DFT results

compound	space group	theory	unscreened plasma energy of free electrons [eV]	least unscreened plasma energy over polarisations [eV]	lowest plasmon [eV]	plasmonic quality −ε1/ε2 at 633 nm	sunlight absorbed by an opaque piece [%]	daylight through a 10 nm film [%]
Sc5Sn	Cmmm	r²SCAN	2.15	1.91	13.53	0.10	46	34